{"formula": "MnP-type NiSi(010) capped with a thin melt-quenched SiOCH layer", "case": "layer areal density 50 atoms/nm², average of 2 samples, 114 Å² in-plane cell", "xc": "r²SCAN", "remark": "not checked against measurements; a learned potential made the layer", "fraction of reflected electrons with conserved in-plane wavevector": 0.37, "share of reflected electrons that change band": 0.61}
{"formula": "single gas-phase pair of neutral Mn atoms", "case": "lowest-lying state found, measured from the free-atom dissociation limit", "xc": "scalar-relativistic Hartree-Fock", "remark": "not checked against measurements", "interaction energy at a separation of 0.2 Å [eV]": 11470.6, "interaction energy at a separation of 0.25 Å [eV]": 6961.2, "interaction energy at a separation of 0.3 Å [eV]": 4455.0, "interaction energy at a separation of 0.35 Å [eV]": 3009.2, "interaction energy at a separation of 0.4 Å [eV]": 2130.4, "interaction energy at a separation of 0.45 Å [eV]": 1547.2}
{"formula": "amorphous indium zinc oxide with an atomic In:Zn ratio of 5:1", "case": "O atom (bonded to 3 In and 1 Zn; 2.80 Å from the defect) at an O vacancy holding two H (charge 0; as two H on metals; the missing O was bonded to 3 In; nearest metals In at 2.0 Å, In at 2.1 Å, In at 2.3 Å, In at 2.8 Å and In at 3.3 Å)", "xc": "HSE06 on r2SCAN geometries", "remark": "such values missed their lab check; a learned potential made the glass; the sign means little, as η is near 1", "¹⁷O quadrupolar coupling constant C_Q [MHz]": 3.30}
{"formula": "halite-type Al0.75Sc0.25N with boron replacing 12.5% of the host cations", "case": "σ = 0, single SQS configuration, Al30Sc12B6N48", "xc": "r²SCAN", "remark": "not checked against measurements", "lattice constant a [angstrom]": 4.198}
{"formula": "bimolecular gas-phase O-transfer step from Co(CO)2(NO) + N2O to CoO(CO)2(NO) + N2", "xc": "r2SCAN-D4 on a saddle from the learned potential OrbMol-v2", "remark": "not checked against measurements; DFT didn't confirm this saddle; spin-contaminated", "electronic energy change from the separated reactants to the transition structure on the singlet potential energy surface [kJ/mol]": 137.4, "transition-state electronic energy relative to the separated reactants (triplet path, step 2 of 2) [kJ/mol]": 100.2}
{"formula": "an antiparallel bilayer of SnSe2 sliding from AbC AcB to AbC BaC stacking", "case": "at -4% biaxial strain, sites lettered from the bottom, anions in capitals", "xc": "HSE06-D3(BJ) on r2SCAN+rVV10 geometries", "remark": "not checked against measurements", "change in electrostatic potential difference across the slab (vacuum above minus vacuum below) [mV]": -9.9, "switchable P_2D (half the absolute change in vertical dipole per area) [pC/m]": 0.044}
{"formula": "amorphous indium gallium oxide (3:1 In:Ga) with one O replaced by N", "case": "charge +1, as N bonded to an O, with O bonded to In at 2.09 Å, and N bonded to Ga at 1.96 Å, In at 2.12 Å, In at 2.18 Å", "xc": "r²SCAN", "remark": "a learned potential made the glass", "R_O-N [angstrom]": 1.447, "ω_max of the defect (harmonic, host fixed) [cm⁻¹]": 905, "QTAIM charge of that O atom [e]": -0.85, "QTAIM charge of that N atom [e]": -0.88}
{"formula": "Ag", "sg": "Fm-3m", "case": "free-standing (111) nanofilm (thickness 1.42 nm), thickness of 6 atomic planes", "xc": "r²SCAN", "remark": "this method missed its lab check on elements' work functions", "work function [eV]": 4.41}
{"formula": "Si2H6 on θ = 0.25 ML O (fcc hollows, 2×2) on Ir(111)", "case": "coverage 0.98 per nm², reacted: split into SiOH (with O from the surface, on Ir), 4 × H (on Ir) and SiH (on Ir and O), 4 Si-H and 1 Si-Si bonds opened", "xc": "vdW-DF2", "remark": "not checked against measurements", "reactive adsorption energy from the gas (negative if exothermic) [eV]": -4.11}
{"formula": "the gas-phase reaction Hf(tBu)(OMe)3 → HfH(OMe)3 + Me2C=CH2", "xc": "ωB97M-V//PBE0-D3(BJ)", "remark": "not checked against measurements", "enthalpy of activation, ΔH‡, at T = 298 K for one step [kJ/mol]": 150.6, "ΔG^‡ for one step at 298 K, 1 bar [kJ/mol]": 151, "ΔG^‡ for one step at 500 K, 1 bar [kJ/mol]": 151, "ΔG^‡ for one step at 700 K, 1 bar [kJ/mol]": 151}
{"formula": "the reaction CH3CHCHC* → CH2CHCHC* + H* on W(110)", "xc": "RPBE//rev-vdW-DF2", "reaction barrier measured from the adsorbed reactant [eV]": 0.55}
{"formula": "gaseous MoI5", "case": "name: molybdenum pentaiodide", "xc": "PBE0-D3(BJ)//ωB97X-D3(BJ)", "remark": "not checked against measurements; a ground state's spin is unsure", "AIE (cation rearranges) [eV]": 7.96}
{"formula": "InAl7N8", "sg": "Cm", "case": "Ni at the Al position (Ni_{Al}), alloy with ordered site occupancy, 2a crystallographic site with 4 adjacent nitrogen atoms, 1.91 Å away on average", "xc": "r2SCAN with HSE06 band edges", "remark": "a charge may not be stable; this method missed its lab check", "highest stable charge state [e]": 2, "lowest stable charge state [e]": -2}
{"formula": "interstitial H in amorphous In-Ga-Zn oxide (In:Ga:Zn = 1:1:4)", "case": "charge +1, as a hydroxyl whose O is bonded to Zn at 2.06 Å, Zn at 2.13 Å, In at 2.17 Å, with the next O 1.56 Å from H", "xc": "r²SCAN", "remark": "a learned potential made the glass; this method's wavenumbers just missed their lab check", "calculated harmonic O-H stretch frequency [cm⁻¹]": 2669, "R_O-H [angstrom]": 1.020, "H Bader charge [e]": 0.62}
{"formula": "amorphous oxide with a metal composition of In:Ga:Zn = 1:3:2", "case": "O atom (bonded to 1 In and 2 Ga at 1.83 to 2.26 Å), defect-free, melt-quenched sample 7", "xc": "r2SCAN with semicore states", "remark": "such values missed their lab check; a learned potential made the glass", "¹⁷O quadrupolar coupling constant C_Q [MHz]": 5.60}
{"formula": "4H-SiC", "case": "B at the Si position adjacent to a C monovacancy (B_{Si}–V_{C}), 4H polytype, charge -1, C1 symmetry, local vibrational mode: the highest of 2, mostly of atoms other than the defect's B, in a phonon gap", "xc": "RPBE at r2SCAN's lattice", "remark": "its lab check passed, but had no case like this", "harmonic vibrational frequency [cm⁻¹]": 702}
{"formula": "Hf2Si2O5N2 (amorphous)", "case": "reaction Hf-O + HF → Hf-F + H-O of one molecule with one Hf-O bond, at one 2.04 Å bond picked for a low transition state, with the attacked Hf bonded to 2 N and 3 O, and the leaving O to 3 Hf at angles of 100° and 143° to the bond, with the molecule beside it, before it reacts", "xc": "r2SCAN+rVV10", "remark": "a learned potential made the glass", "partial charge of the attacked hafnium from Bader analysis [e]": 2.56, "leaving O Bader charge [e]": -1.28, "net Bader charge on the reacting molecule's F [e]": -0.82, "Bader charge on the transferred H atom [e]": 0.78}
{"formula": "gas-phase reaction Cu(NEtMe) → Cu(NHMe) + C2H4", "xc": "PBE0-D3(BJ)", "modulus of the imaginary harmonic frequency of the transition structure [cm⁻¹]": 1898, "transition-state C-H bond length (bond being broken) [angstrom]": 1.539, "transition-state N-C bond length (bond being broken) [angstrom]": 1.529, "internuclear distance of the partially formed N-H bond in the activated complex [angstrom]": 1.227}
{"formula": "Si dangling bond (backed by two Ge and one Si) with added Br near the interface of HfO2/SiO2 on Si0.75Ge0.25(001) strained to Si", "case": "0.6 Å deep in Si0.75Ge0.25 from interface 4, the bottom (001) face of Si0.75Ge0.25 in contact with SiO2", "xc": "HISS", "remark": "one site in one model; the site was built around H, so may be tight; a lower structure may be missing; not checked against measurements", "ΔE(passivation) with Br2 molecules as the source or sink of atoms, for εF at midgap in Si0.75Ge0.25 (negative values exothermic) [eV]": -1.22, "passivation reaction energy (negative if exothermic) from HBr, releasing 1/2 H2 (Fermi level at mid-gap of Si0.75Ge0.25) [eV]": -0.66}
{"formula": "a free-standing (101) film of 6 cation layers cut from polar orthorhombic (Pca21) HfO2", "case": "polar axis c, with 1 × (OH⁻ added on the positive face and H⁺ added on the negative face) per 36 Å² cell", "xc": "HSE06 on r2SCAN+rVV10 geometries", "remark": "this method missed its lab check; sensitive to the arrangement of H; the k-mesh can miss a band edge", "IP (bulk VBM, P⁺ surface) [eV]": 7.09, "bulk-based ionization potential (IP) of the negative polar face [eV]": 6.91}
{"formula": "isolated neutral Ar–Au atom pair", "case": "lowest-lying state found, measured from the free-atom dissociation limit", "xc": "scalar-relativistic ωB97M-V", "remark": "not checked against measurements", "interaction energy at a separation of 0.7 Å [eV]": 656.6, "interaction energy at a separation of 0.8 Å [eV]": 393.0, "interaction energy at a separation of 0.9 Å [eV]": 240.5, "interaction energy at a separation of 1 Å [eV]": 151.6, "interaction energy at a separation of 1.1 Å [eV]": 98.03, "interaction energy at a separation of 1.2 Å [eV]": 64.39}
{"formula": "Mo-substituted ZnO (P63mc, Zn-site dopant fraction 2.08%, dopant density 8.8×10²⁰ cm⁻³)", "case": "without spin-orbit coupling, periodic arrangement of neutral dopant atoms, undoped bulk r2SCAN cell dimensions", "xc": "LAK on r2SCAN geometries", "remark": "not checked against measurements", "calculated VBM-referenced mean energy of the in-gap impurity band (IB) for majority spin [eV]": 0.77, "calculated onset of the in-gap majority-spin impurity band (VBM set to zero) [eV]": 0.77, "calculated majority-spin in-gap impurity band maximum above the valence band edge [eV]": 0.77, "majority-spin in-gap impurity band (IB) filling factor [%]": 100, "degree of localisation on Mo of the majority-spin impurity band in the gap [%]": 67, "contribution from the neighbours of Mo to the impurity band in the band gap (majority spin) [%]": 21}
{"formula": "gas-phase reaction H2O + cyclo[OSiH2OSiH2OSiH2OSiH2] → HOSiH2OSiH2OSiH2OSiH2OH", "case": "second reactant: a molecular model of a siloxane ring of four Si; surface modeled: silica", "xc": "CCSD(T)//ωB97X-D3(BJ)", "remark": "not checked against measurements", "enthalpy barrier at 298 K with respect to the free reactants on the singlet potential energy surface [kJ/mol]": 113.4}
{"formula": "near-interfacial V_O in an amorphous HfO2/InGaZnO4 bilayer, both layers amorphous", "case": "at a depth of 0.1 Å in amorphous InGaZnO4 from interface 2, with 2 Hf, 1 In and 1 Zn nearest neighbors", "xc": "HSE", "remark": "one site in one model; one charge is only metastable; a nearby site is lower; a lower state of another sort isn't counted; a lower structure may be missing; this method missed its lab check", "thermodynamic charge-state transition energy (+2/0) measured from the valence band top of amorphous InGaZnO4 [eV]": 3.75, "thermodynamic transition level (+2/0), energy below the conduction band minimum of amorphous InGaZnO4 [eV]": -1.12, "thermodynamic charge-state transition energy (+2/0) measured from the valence band top of amorphous HfO2 [eV]": 3.22, "thermodynamic transition level (+2/0), energy below the conduction band minimum of amorphous HfO2 [eV]": 2.34}
{"formula": "180° domain wall on (10-10) in R3c LiNbO3", "case": "X wall, +3% biaxial strain perpendicular to the polar axis", "xc": "r2SCAN+rVV10", "average bond length of Li in the domain interior [angstrom]": 2.194, "average bond length of Nb in the domain interior [angstrom]": 2.012, "lav(Li), domain wall [angstrom]": 2.220, "lav(Nb), domain wall [angstrom]": 2.002, "d_mean(Li) at the domain-wall-motion transition state [angstrom]": 2.203, "d_mean(Nb) at the domain-wall-motion transition state [angstrom]": 1.998}
{"formula": "gas-phase dissociative ionization e⁻ + ScCl3(NCMe) → ScCl2(NCMe)⁺ + Cl + 2 e⁻", "case": "NCMe: acetonitrile", "xc": "ωB97M-V//ωB97X-D3(BJ)", "remark": "not checked against measurements", "0 K thermochemical limit for the reaction [eV]": 11.03}
{"formula": "Al(CH3CH(CH2)CH3)2F* decomposition to Al(CH3CH(CH2)CH3)2* + F* on the Al termination of Al3Ta(110)", "xc": "r2SCAN+rVV10//rev-vdW-DF2", "remark": "this method puts whole depositions too far uphill", "reaction energy relative to isolated adsorbed species, without coadsorbate interactions [eV]": 0.83}
{"formula": "β-ZrF4(100) with one additional formula unit of ZrF4", "case": "reaction Zr(hfac)2* + 2 F* → ZrF2(hfac)2(g) at the added Zr atom (originally bonded to 6 F), periodic surface cell, 1.54 nm² in area", "xc": "HSE06-D3(BJ)//r2SCAN+rVV10", "remark": "not checked against measurements", "energy change on desorption of the etch product [eV]": 2.13}
{"formula": "rutile-phase TiO2", "case": "(110) film clamped to the lattice of MoO2, space group Imma", "xc": "DFT-LDA", "remark": "not checked against measurements", "strain energy relative to the unstrained cell [meV per formula unit]": 165.4, "mean in-plane stress (positive for tension) [GPa]": -7.2, "basal-parameter misfit strain imposed on the film plane (+ tensile, − compressive) [%]": 5.77, "c-parameter misfit strain imposed on the film plane (+ tensile, − compressive) [%]": -5.52}
{"formula": "gas-phase dissociative ionization e⁻ + SiH2(thf) → SiH2 + THF⁺ + 2 e⁻", "case": "thf: tetrahydrofuran", "xc": "PBE0-D3(BJ)//ωB97X-D3(BJ)", "remark": "not checked against measurements", "0 K thermochemical limit for the reaction [eV]": 10.05}
{"formula": "amorphous hydrogenated silicon-rich nitride (SiN:H) with 13 atomic percent hydrogen (simulation cell Si52N56H16)", "case": "reaction Si-N + NH3 → Si-NH2 + H-N of one molecule with one Si-N bond, one typical bond, r = 1.75 Å, θ(Si–N–Si) = 118°/127° to it, nearest neighbors of attacked Si: 4 N, of leaving N: 3 Si", "xc": "r2SCAN on r2SCAN+rVV10 geometries", "remark": "the same calculation in r2SCAN+rVV10 missed its lab check on reaction energies; the glass is a bond-switching model; the attacked bond doesn't fully break", "E(product) − E(empty glass) − E(free molecule) [eV]": 2.00}
{"formula": "amorphous InGaZnO4 with a surface OH concentration of 6.9 per nm²", "case": "reaction O-H* + O-SiCl3* → (O)2SiCl2* + HCl (later ligand exchange; following O-H* + SiCl4 → O-SiCl3* + HCl; the grafted Si is bonded to one O of the surface), slab model with a 1.16 nm² lateral cell", "xc": "transition-state theory on r2SCAN+rVV10", "remark": "this method missed its lab check on barriers; may be largely strain; one patch of a glass that a learned potential made", "log10 k (k in s⁻¹) at 100 °C": 4.2, "log10 k (k in s⁻¹) at 200 °C": 5.6, "log10 k (k in s⁻¹) at 300 °C": 6.5, "log10 k (k in s⁻¹) at 400 °C": 7.2}